DFT results

compound & case & theory & remark & result \\
\hline
In–Sb oxidation by H$_2$O$_2$(aq) in InSb modeled as the InCl$_2$(H$_2$O)-SbH$_2$ cluster & extra explicit H2O: 3, etchant: 1 mol/L, reaction type: multistep oxidation & ωB97M-V/SMD//B3LYP-D4 & this method missed its lab check; includes the metal's uptake of water; the metal may hold too few waters & electronic energy of the reactant complex relative to the separated reactants -50.1 kJ/mol; electronic energy of the first intermediate relative to the separated reactants (with the bond whole and no new group other than water on the metal after the oxidant has split) -274.0 kJ/mol; electronic energy of the second transition state relative to the separated reactants (2 H transfers) -257.9 kJ/mol; electronic energy of the second intermediate relative to the separated reactants (with the bond whole and no new group other than water on the metal after the oxidant has split) -310.5 kJ/mol; electronic energy of the product complex relative to the separated reactants -348.0 kJ/mol \\
H$_2$F$_3$⁻ attack on a Si(OSiH$_3$)F$_2$-OSiH$_3$ cluster representing SiO$_2$ with Si–O bond rupture in aqueous medium & associative attack at 1 molar etchant, with 3 more water molecules included explicitly & ωB97M-V/SMD//B3LYP-D4 & this method missed its lab check & electronic energy of the reactant complex relative to the separated reactants -50.6 kJ/mol; electronic energy of the first transition state relative to the separated reactants (Si-F forms and H transfer) -38.2 kJ/mol; electronic energy of the first intermediate relative to the separated reactants (adduct) -75.4 kJ/mol; electronic energy of the second transition state relative to the separated reactants (Si-F forms and 2 H transfers) -51.4 kJ/mol; electronic energy of the second intermediate relative to the separated reactants (adduct) -91.1 kJ/mol; electronic energy of the third transition state relative to the separated reactants (H transfer) -83.2 kJ/mol \\
aqueous cleavage of the Zn-O bond of Zn(OH)(H2O)2-OZn(OH)(H2O)2 (a cluster model of an oxide of In, Ga, Zn or Sn, such as IGZO or ITO) by water & neat H₂O, hydrolytic route, 3 added explicit H₂O & ωB97M-V/SMD//B3LYP-D4 & this method missed its lab check; includes the metal's uptake of water; the metal may hold too few waters; forms with a further bridge, which can be much lower, were left out & electronic energy of the reactant complex relative to the separated reactants -70.6 kJ/mol; electronic energy of the transition state relative to the separated reactants (Zn-O breaks) -37.2 kJ/mol; electronic energy of the product complex relative to the separated reactants -53.0 kJ/mol \\
the aqueous cleavage of the Ge-N bond of Ge(OH)3-NHGe(OH)3 (a cluster model of the oxidised surface of a nitride of Ge) by HF with H3O⁺ & 3 further explicit waters, etchant at 1 mol/L, its parts already together, associative path & ωB97M-V/SMD//B3LYP-D4 & this method missed its lab check & electronic energy of the reactant complex relative to the separated reactants -70.3 kJ/mol; electronic energy of the first transition state relative to the separated reactants (Ge-F forms) -68.6 kJ/mol; electronic energy of the intermediate relative to the separated reactants (adduct) -125.1 kJ/mol; electronic energy of the second transition state relative to the separated reactants (Ge-N breaks) -84.0 kJ/mol; electronic energy of the product complex relative to the separated reactants -134.4 kJ/mol \\